Task: estimate the PBEsol result for Sb ad-cluster of 3 atoms on Ta(110) (minimum-energy configuration found, non-reacted with the surface) (remark: the same calculation in r2SCAN+rVV10 missed its lab check).
Answer: energy gain per atom on clustering of isolated adatoms (positive if clustering is favorable) 0.03 eV, ΔE for detaching one adatom to infinite separation on the surface 0.06 eV and cohesive energy per atom of the adsorbed cluster, including its bonding to the surface, vs. free atoms (positive = bound) 4.84 eV